First-principles data

crystal	space group	system	theory	remark	surface energy [J/m2]
YScInN3	I4mm	(110) surface, 4.7 Å film	DFT (LDA)	doubtful: it includes the strain energy of another functional's geometry	1.17
wurtzite InSb	P63mc	(10-10) surface, 16.2 Å film	DFT (PBE)	-	0.31